DFT results

a-InGaZnO4 at a low density of 5.53 g/cm³, O atom (bonded to 2 In, 1 Ga and 2 Zn; to 1 In, 1 Ga and 2 Zn without the defect; 2.51 Å from the defect) at an O vacancy holding one H (charge -1; as H on metal; the missing O was bonded to 3 In and 1 Ga; nearest metals Ga at 2.0 Å, In at 2.2 Å, In at 2.3 Å, In at 2.7 Å and In at 3.0 Å); LAK on r²SCAN geometries (remark: such values missed their lab check; a learned potential made the glass; metals trap two of the electrons, and in HSE06 such forms are almost never as stable as charge +1); ¹⁷O quadrupolar coupling constant C_Q -0.78 MHz